{"formula": "NbNi₂Al", "sg": "P4/mmm", "case": "(110)-oriented surface, 13.7 Å thick film", "xc": "DFT-r2SCAN", "work function [eV]": 4.4}
{"formula": "Ba3O2", "sg": "I41md", "case": "(110) surface, 8.2 Å film", "xc": "DFT-PBEsol", "work function [eV]": 2.0}
{"formula": "SrAl", "sg": "P6₃/mmc", "case": "(101̄0)-oriented surface, 3.9 Å thick film", "xc": "DFT-HSE06", "work function [eV]": 3.0}
{"formula": "LaZnSi", "sg": "P6̄m2", "case": "(112̄0)-oriented surface, 10.4 Å thick film", "xc": "DFT-HSE06", "work function [eV]": 3.4}
{"formula": "CoPd2Ni4", "sg": "R3m", "case": "(11-20) surface, 5.1 Å film", "xc": "DFT-PBEsol", "work function [eV]": 4.7}
{"formula": "BaCuBiAs", "sg": "P4/nmm", "case": "(100)-oriented surface, 6.5 Å thick film", "xc": "vdW-DF2", "work function [eV]": 3.9}
{"formula": "RhNi₄Cu₄", "sg": "I4/mmm", "case": "(100)-oriented surface, 7.6 Å thick film", "xc": "WC", "work function [eV]": 4.4}
{"formula": "HfZr₃N₂", "sg": "Amm2", "case": "(010)-oriented surface, 11.4 Å thick film", "xc": "DFT (LDA)", "work function [eV]": 2.8}
{"formula": "LaYCu₂Si₂", "sg": "P3̄m1", "case": "(112̄0)-oriented surface, 4.1 Å thick film", "xc": "HSE12s+SOC", "remark": "doubtful: the cells may differ in a second way, such as a distortion that only some of them made, so their differences needn't come from the stated change", "work function [eV]": 2.9}
{"formula": "Sc₃Ir₂Co", "sg": "Cmmm", "case": "(010)-oriented surface, 6.7 Å thick film", "xc": "DFT-r2SCAN", "work function [eV]": 4.2}
{"formula": "Sr3PdCu", "sg": "P21/m", "case": "(100) surface, 14.1 Å film", "xc": "r2SCAN+rVV10", "work function [eV]": 3.1}
{"formula": "Y4PdAg2Ga", "sg": "R-3m", "case": "(10-10) surface, 7.2 Å film", "xc": "DFT-r2SCAN", "work function [eV]": 3.1}
{"formula": "Ba₆Au₂Al", "sg": "Fmmm", "case": "(100)-oriented surface, 5.7 Å thick film", "xc": "HISS", "work function [eV]": 2.4}
{"formula": "Co2PtNiCu4", "sg": "P3m1", "case": "(11-20) surface, 5.1 Å film", "xc": "DFT-HSE06", "work function [eV]": 4.4}
{"formula": "Fe2Co2Al7", "sg": "C2/m", "case": "(010) surface, 7.4 Å film", "xc": "HSE03", "remark": "doubtful: the k-mesh, or the interpolation on it, may be too coarse", "work function [eV]": 4.0}
{"formula": "Cu₄Si", "sg": "I4/m", "case": "(110)-oriented surface, 7.9 Å thick film", "xc": "DFT (LDA)", "work function [eV]": 4.1}